Calculated properties

Rb₂HfTeO₆ (Fm-3m) | DFT-r2SCAN | Fröhlich polaron coupling constant α_e of conduction-band electrons 1.74 | Fröhlich polaron binding energy for electrons 127.4 meV | Fröhlich coupling constant for holes 3.86 | large-polaron binding energy E_p (holes) 291.5 meV | high-frequency relative permittivity used in polaron modelling 4.10 | zero-frequency permittivity ε(0) used in polaron modelling 17.9
δ-aluminum oxide hydroxide (Pmn2₁) | r²SCAN+rVV10 | Fröhlich polaron coupling constant α_e of conduction-band electrons 1.57 | Fröhlich polaron binding energy for electrons 186.8 meV | zero-frequency permittivity ε(0) used in polaron modelling 9.2 | mode-averaged longitudinal polar-optical phonon energy 116 meV